| Crystal | System | Method | Remark | ΔE_rxn (separated reactants → adsorbed products) [eV] |
|---|---|---|---|---|
| fluorine-functionalized amorphous HfO2 at a coverage of 6.7 F/nm² | reaction MoO2Cl2 → MoO2Cl* + Cl* at a full inhibitor layer of butanethiol (bound by BuSH + F* → C4H9S* + HF; 4.2 per nm²), less one molecule per cell,, 1.19 nm² supercell | rev-vdW-DF2//r2SCAN+rVV10 | not checked against measurements; one patch of a glass that a learned potential made; other bonds change too; the slab has a lower form | -0.64 |